When LaHICl (P63mc) is calculated with r2SCAN+rVV10 shifted to the HSE06 gap, the direct optical absorption onset E_onset at 1 μm⁻¹ is 4.59 eV, the calculated offset of the absorption onset above the band gap is 0.07 eV, the direct optical absorption onset E_onset at 10 μm⁻¹ is 4.83 eV, the coefficient of direct absorption for 589 nm light is 0.00 per μm and the ideal PCE at 0.5 μm absorber thickness (direct transitions only) is 0.0 %.
When PdZnF4 (I-4) is calculated with r2SCAN shifted to the HSE06 gap, the direct optical absorption onset E_onset at 1 μm⁻¹ is 3.15 eV, the calculated offset of the absorption onset above the band gap is 0.55 eV, the direct optical absorption onset E_onset at 10 μm⁻¹ is 4.26 eV, the coefficient of direct absorption for 589 nm light is 0.00 per μm and the ideal PCE at 0.5 μm absorber thickness (direct transitions only) is 1.7 %.
When MnMgBaS3 (Cmcm) is calculated with r2SCAN shifted to the HSE06 gap, the direct optical absorption onset E_onset at 1 μm⁻¹ is 3.44 eV, the calculated offset of the absorption onset above the band gap is 0.57 eV, the direct optical absorption onset E_onset at 10 μm⁻¹ is 3.83 eV, the coefficient of direct absorption for 589 nm light is 0.00 per μm and the ideal PCE at 0.5 μm absorber thickness (direct transitions only) is 1.5 %.
We ran r2SCAN shifted to the HSE06 gap on K2HAsO4·6H2O (Cc) and found that its direct optical absorption onset E_onset at 1 μm⁻¹ is 6.91 eV, its calculated offset of the absorption onset above the band gap is 0.61 eV, its direct optical absorption onset E_onset at 10 μm⁻¹ is 7.45 eV, its coefficient of direct absorption for 589 nm light is 0.00 per μm and its ideal PCE at 0.5 μm absorber thickness (direct transitions only) is 0.0 %.
We ran r2SCAN+rVV10 shifted to the HSE06 gap on CuOs2F12 (P-1) and found that its direct optical absorption onset E_onset at 1 μm⁻¹ is 3.42 eV, its calculated offset of the absorption onset above the band gap is 0.00 eV, its direct optical absorption onset E_onset at 10 μm⁻¹ is 3.45 eV, its coefficient of direct absorption for 589 nm light is 0.00 per μm and its ideal PCE at 0.5 μm absorber thickness (direct transitions only) is 1.6 %.
When SrCo2As2O8 (P-1) is calculated with r2SCAN+U shifted to the HSE06 gap, the direct optical absorption onset E_onset at 1 μm⁻¹ is 4.52 eV, the calculated offset of the absorption onset above the band gap is 0.46 eV, the direct optical absorption onset E_onset at 10 μm⁻¹ is 5.64 eV, the coefficient of direct absorption for 589 nm light is 0.00 per μm and the ideal PCE at 0.5 μm absorber thickness (direct transitions only) is 0.0 %.
When AgH4F5 (I41/a) is calculated with r2SCAN shifted to the HSE06 gap, the direct optical absorption onset E_onset at 1 μm⁻¹ is 6.30 eV, the calculated offset of the absorption onset above the band gap is 1.18 eV, the direct optical absorption onset E_onset at 10 μm⁻¹ is 8.88 eV, the coefficient of direct absorption for 589 nm light is 0.00 per μm and the ideal PCE at 0.5 μm absorber thickness (direct transitions only) is 0.0 %.
When CdBa2TeO6 (R-3) is calculated with r2SCAN shifted to the HSE06 gap, the direct optical absorption onset E_onset at 1 μm⁻¹ is 3.57 eV, the calculated offset of the absorption onset above the band gap is 0.65 eV, the direct optical absorption onset E_onset at 10 μm⁻¹ is 5.00 eV, the coefficient of direct absorption for 589 nm light is 0.00 per μm and the ideal PCE at 0.5 μm absorber thickness (direct transitions only) is 1.4 %.
We ran r2SCAN+rVV10 shifted to the HSE06 gap on PdO2 (Cmce) and found that its direct optical absorption onset E_onset at 1 μm⁻¹ is 2.91 eV, its calculated offset of the absorption onset above the band gap is 0.35 eV, its direct optical absorption onset E_onset at 10 μm⁻¹ is 3.24 eV, its coefficient of direct absorption for 589 nm light is 0.00 per μm and its ideal PCE at 0.5 μm absorber thickness (direct transitions only) is 4.9 %.
When TlRbGeS3 (C2/m) is calculated with r2SCAN+rVV10 shifted to the HSE06 gap, the direct optical absorption onset E_onset at 1 μm⁻¹ is 3.05 eV, the calculated offset of the absorption onset above the band gap is 0.50 eV, the direct optical absorption onset E_onset at 10 μm⁻¹ is 3.29 eV, the coefficient of direct absorption for 589 nm light is 0.00 per μm and the ideal PCE at 0.5 μm absorber thickness (direct transitions only) is 3.4 %.
When Sn2CaO5 (P-1) is calculated with r2SCAN shifted to the HSE06 gap, the direct optical absorption onset E_onset at 1 μm⁻¹ is 3.78 eV, the calculated offset of the absorption onset above the band gap is 0.27 eV, the direct optical absorption onset E_onset at 10 μm⁻¹ is 4.61 eV, the coefficient of direct absorption for 589 nm light is 0.00 per μm and the ideal PCE at 0.5 μm absorber thickness (direct transitions only) is 0.4 %.
We ran r2SCAN+rVV10 shifted to the HSE06 gap on C7H5N (C2/c) and found that its direct optical absorption onset E_onset at 1 μm⁻¹ is 4.46 eV, its calculated offset of the absorption onset above the band gap is 0.18 eV, its direct optical absorption onset E_onset at 10 μm⁻¹ is 4.48 eV, its coefficient of direct absorption for 589 nm light is 0.00 per μm and its ideal PCE at 0.5 μm absorber thickness (direct transitions only) is 0.0 %.
We ran r2SCAN+rVV10 shifted to the HSE06 gap on C21H28N2O6 (P1) and found that its direct optical absorption onset E_onset at 1 μm⁻¹ is 3.51 eV, its calculated offset of the absorption onset above the band gap is 0.08 eV, its direct optical absorption onset E_onset at 10 μm⁻¹ is 3.51 eV, its coefficient of direct absorption for 589 nm light is 0.00 per μm and its ideal PCE at 0.5 μm absorber thickness (direct transitions only) is 1.2 %.
We ran r2SCAN+U shifted to the HSE06 gap on Mn5Si3O12 (I41/a) and found that its direct optical absorption onset E_onset at 1 μm⁻¹ is 2.90 eV, its calculated offset of the absorption onset above the band gap is 0.11 eV, its direct optical absorption onset E_onset at 10 μm⁻¹ is 3.55 eV, its coefficient of direct absorption for 589 nm light is 0.00 per μm and its ideal PCE at 0.5 μm absorber thickness (direct transitions only) is 5.7 %.
We ran r2SCAN+U shifted to the HSE06 gap on CrCd2LiF8 (Cmmm) and found that its direct optical absorption onset E_onset at 1 μm⁻¹ is 5.73 eV, its calculated offset of the absorption onset above the band gap is 0.46 eV, its direct optical absorption onset E_onset at 10 μm⁻¹ is 7.45 eV, its coefficient of direct absorption for 589 nm light is 0.00 per μm and its ideal PCE at 0.5 μm absorber thickness (direct transitions only) is 0.0 %.
We ran r2SCAN+U+rVV10 shifted to the HSE06 gap on CoK2Cl4 (P21/m) and found that its direct optical absorption onset E_onset at 1 μm⁻¹ is 4.75 eV, its calculated offset of the absorption onset above the band gap is 0.04 eV, its direct optical absorption onset E_onset at 10 μm⁻¹ is 4.87 eV, its coefficient of direct absorption for 589 nm light is 0.00 per μm and its ideal PCE at 0.5 μm absorber thickness (direct transitions only) is 0.0 %.
We ran r2SCAN+rVV10 shifted to the HSE06 gap on C11H17NO2 (P21) and found that its direct optical absorption onset E_onset at 1 μm⁻¹ is 5.36 eV, its calculated offset of the absorption onset above the band gap is 0.13 eV, its direct optical absorption onset E_onset at 10 μm⁻¹ is 5.56 eV, its coefficient of direct absorption for 589 nm light is 0.00 per μm and its ideal PCE at 0.5 μm absorber thickness (direct transitions only) is 0.0 %.
When V2Cs4O7 (C2/m) is calculated with r2SCAN shifted to the HSE06 gap, the direct optical absorption onset E_onset at 1 μm⁻¹ is 5.17 eV, the calculated offset of the absorption onset above the band gap is 0.03 eV, the direct optical absorption onset E_onset at 10 μm⁻¹ is 5.29 eV, the coefficient of direct absorption for 589 nm light is 0.00 per μm and the ideal PCE at 0.5 μm absorber thickness (direct transitions only) is 0.0 %.
When ScNbO4 (C2/c) is calculated with r2SCAN shifted to the HSE06 gap, the direct optical absorption onset E_onset at 1 μm⁻¹ is 5.17 eV, the calculated offset of the absorption onset above the band gap is 0.25 eV, the direct optical absorption onset E_onset at 10 μm⁻¹ is 5.38 eV, the coefficient of direct absorption for 589 nm light is 0.00 per μm and the ideal PCE at 0.5 μm absorber thickness (direct transitions only) is 0.0 %.
When Mn2CaI6 (P-31m) is calculated with r2SCAN+U+rVV10 shifted to the HSE06 gap, the direct optical absorption onset E_onset at 1 μm⁻¹ is 4.14 eV, the calculated offset of the absorption onset above the band gap is 0.37 eV, the direct optical absorption onset E_onset at 10 μm⁻¹ is 4.55 eV, the coefficient of direct absorption for 589 nm light is 0.00 per μm and the ideal PCE at 0.5 μm absorber thickness (direct transitions only) is 0.0 %.
We ran r2SCAN+rVV10 shifted to the HSE06 gap on C16H28Mg3N2O24 (P-1) and found that its direct optical absorption onset E_onset at 1 μm⁻¹ is 4.48 eV, its calculated offset of the absorption onset above the band gap is 0.00 eV, its direct optical absorption onset E_onset at 10 μm⁻¹ is 4.85 eV, its coefficient of direct absorption for 589 nm light is 0.00 per μm and its ideal PCE at 0.5 μm absorber thickness (direct transitions only) is 0.0 %.
We ran r2SCAN+U shifted to the HSE06 gap on CsK2CeF6 (R3) and found that its direct optical absorption onset E_onset at 1 μm⁻¹ is 5.40 eV, its calculated offset of the absorption onset above the band gap is 1.60 eV, its direct optical absorption onset E_onset at 10 μm⁻¹ is 9.12 eV, its coefficient of direct absorption for 589 nm light is 0.00 per μm and its ideal PCE at 0.5 μm absorber thickness (direct transitions only) is 0.0 %.
We ran r2SCAN+U shifted to the HSE06 gap on VNaF4 (P21/c) and found that its direct optical absorption onset E_onset at 1 μm⁻¹ is 3.48 eV, its calculated offset of the absorption onset above the band gap is 0.03 eV, its direct optical absorption onset E_onset at 10 μm⁻¹ is 6.48 eV, its coefficient of direct absorption for 589 nm light is 0.00 per μm and its ideal PCE at 0.5 μm absorber thickness (direct transitions only) is 1.2 %.
We ran r2SCAN shifted to the HSE06 gap on Ca3SrN2I2 (P3m1) and found that its direct optical absorption onset E_onset at 1 μm⁻¹ is 3.31 eV, its calculated offset of the absorption onset above the band gap is 0.08 eV, its direct optical absorption onset E_onset at 10 μm⁻¹ is 3.68 eV, its coefficient of direct absorption for 589 nm light is 0.00 per μm and its ideal PCE at 0.5 μm absorber thickness (direct transitions only) is 2.1 %.
We ran r2SCAN shifted to the HSE06 gap on Zn3P2S8 (P-4n2) and found that its direct optical absorption onset E_onset at 1 μm⁻¹ is 3.90 eV, its calculated offset of the absorption onset above the band gap is 0.44 eV, its direct optical absorption onset E_onset at 10 μm⁻¹ is 4.58 eV, its coefficient of direct absorption for 589 nm light is 0.00 per μm and its ideal PCE at 0.5 μm absorber thickness (direct transitions only) is 0.1 %.
We ran r2SCAN+U shifted to the HSE06 gap on Mn2InO5 (Pbam) and found that its direct optical absorption onset E_onset at 1 μm⁻¹ is 3.45 eV, its calculated offset of the absorption onset above the band gap is 0.62 eV, its direct optical absorption onset E_onset at 10 μm⁻¹ is 3.92 eV, its coefficient of direct absorption for 589 nm light is 0.00 per μm and its ideal PCE at 0.5 μm absorber thickness (direct transitions only) is 2.2 %.
We ran r2SCAN shifted to the HSE06 gap on Pr2Pd2O5 (P42/m) (remark: 4f levels left out) and found that its direct optical absorption onset E_onset at 1 μm⁻¹ is 3.13 eV, its calculated offset of the absorption onset above the band gap is 0.25 eV, its direct optical absorption onset E_onset at 10 μm⁻¹ is 3.41 eV, its coefficient of direct absorption for 589 nm light is 0.00 per μm and its ideal PCE at 0.5 μm absorber thickness (direct transitions only) is 3.2 %.
When Ba2SeS (R-3m) is calculated with r2SCAN+rVV10 shifted to the HSE06 gap, the direct optical absorption onset E_onset at 1 μm⁻¹ is 3.11 eV, the calculated offset of the absorption onset above the band gap is 0.21 eV, the direct optical absorption onset E_onset at 10 μm⁻¹ is 3.37 eV, the coefficient of direct absorption for 589 nm light is 0.00 per μm and the ideal PCE at 0.5 μm absorber thickness (direct transitions only) is 3.1 %.
When C2H5N4Cl (P21) is calculated with r2SCAN+rVV10 shifted to the HSE06 gap, the direct optical absorption onset E_onset at 1 μm⁻¹ is 5.26 eV, the calculated offset of the absorption onset above the band gap is 0.07 eV, the direct optical absorption onset E_onset at 10 μm⁻¹ is 5.34 eV, the coefficient of direct absorption for 589 nm light is 0.00 per μm and the ideal PCE at 0.5 μm absorber thickness (direct transitions only) is 0.0 %.
When C12H14CaN2O8 (C2/m) is calculated with r2SCAN+rVV10 shifted to the HSE06 gap, the direct optical absorption onset E_onset at 1 μm⁻¹ is 4.42 eV, the calculated offset of the absorption onset above the band gap is 0.44 eV, the direct optical absorption onset E_onset at 10 μm⁻¹ is 4.59 eV, the coefficient of direct absorption for 589 nm light is 0.00 per μm and the ideal PCE at 0.5 μm absorber thickness (direct transitions only) is 0.0 %.
When Ga2MgS4 (P-42m) is calculated with r2SCAN shifted to the HSE06 gap, the direct optical absorption onset E_onset at 1 μm⁻¹ is 3.35 eV, the calculated offset of the absorption onset above the band gap is 0.10 eV, the direct optical absorption onset E_onset at 10 μm⁻¹ is 4.54 eV, the coefficient of direct absorption for 589 nm light is 0.00 per μm and the ideal PCE at 0.5 μm absorber thickness (direct transitions only) is 1.9 %.
When B6P (R-3m) is calculated with r2SCAN shifted to the HSE06 gap, the direct optical absorption onset E_onset at 1 μm⁻¹ is 4.22 eV, the calculated offset of the absorption onset above the band gap is 1.00 eV, the direct optical absorption onset E_onset at 10 μm⁻¹ is 4.95 eV, the coefficient of direct absorption for 589 nm light is 0.00 per μm and the ideal PCE at 0.5 μm absorber thickness (direct transitions only) is 0.0 %.